Q: What does PBEsol (partly with r²SCAN force constants) + T-matrix give for the point defect In_C in 3C-SiC (q = +1, 2 unpaired spins) (remark: not checked against measurements; the defect's scattering is probably a little low; a charged defect's resonance can depend on the cell's size; leaves out scattering by the defect's spin or reorientation; rough, as its electronic state depends on the k-points)?
A: The lowest phonon resonance frequency (sharp or broad resonance) in the scattering phase shifts is 2.6 THz.